First-principles data

Zr2CS MAX phase (P63/mmc), (11-20) surface, 8.5 Å film
functional: r2SCAN
E_vac − EF: 3.07 eV

VWN₂(100) (Imm2), 4.2 Å thick film
functional: r2SCAN
E_vac − EF: 4.12 eV

tetragonal Nb₄N₃(100), 6.5 Å thick film
functional: PBEsol
E_vac − EF: 3.41 eV

beta-tin-type InSb(100), 11.6 Å thick film
functional: PW91
E_vac − EF: 4.44 eV
experimental value: InSb (zinc blende, F-43m): work function 4.77 eV

modderite (CoAs), (010) surface, 5.2 Å thick film
functional: PBE
E_vac − EF: 4.79 eV

TiAg (P4/nmm), (110) surface, 6.0 Å film
functional: LDA
E_vac − EF: 4.36 eV

ThCr2Si2-type BaPd2As2 (I4/mmm), (100) surface, 4.5 Å film
functional: LDA
E_vac − EF: 3.39 eV

TaNbC (P3m1), (11-20) surface, 6.2 Å film
functional: PBEsol
E_vac − EF: 3.56 eV

HfZrCN(112̄0) (R3m), 8.1 Å thick film
functional: r2SCAN
E_vac − EF: 3.04 eV

Si2SnGe (P4/mmm), (110) surface, 8.2 Å film
functional: PBEsol
E_vac − EF: 4.38 eV

Ge₃Si₂C₃(112̄0) (P3m1), 8.2 Å thick film
functional: PBE
E_vac − EF: 4.59 eV

NaMoSO (R3m), (11-20) surface, 7.6 Å film
functional: PBE
E_vac − EF: 2.71 eV

Nb₃W(110) (Fm3̄m), 9.2 Å thick film
functional: PBE
E_vac − EF: 4.51 eV

CrB(001) (Cmcm), 4.4 Å thick film
functional: WC
remark: doubtful
E_vac − EF: 4.51 eV
experimental value: CrB (Cmcm): work function 3.03 eV (298 K)

C54 TiGe2 (Fddd), (001) surface, 11.0 Å film
functional: LDA
E_vac − EF: 4.20 eV

Ti₃Mo₄(110) (C2/m), 12.7 Å thick film
functional: PBE
E_vac − EF: 4.32 eV

Ti3N2 (R-3c), (0001) surface, 9.5 Å film
functional: r²SCAN+rVV10
E_vac − EF: 4.60 eV

SnSeTe, 2D form
functional: PBE
remark: doubtful
E_vac − EF: 5.25 eV

PtSeTe(112̄0) (P3m1), 5.9 Å thick film
functional: r2SCAN
E_vac − EF: 5.15 eV

HfTiSi₂(010) (P2₁/m), 5.6 Å thick film
functional: r2SCAN
E_vac − EF: 3.98 eV

Ta₂NbSi₆(001) (C222), 13.2 Å thick film
functional: PBE
E_vac − EF: 4.19 eV

TiGeSi (C2/c), (001) surface, 4.4 Å film
functional: LDA
E_vac − EF: 4.04 eV

ThBi₂(100) (P4/nmm), 6.8 Å thick film
functional: r2SCAN
E_vac − EF: 3.97 eV

TiNbGe2Si2 (C2), (100) surface, 4.3 Å film
functional: PBEsol
E_vac − EF: 4.41 eV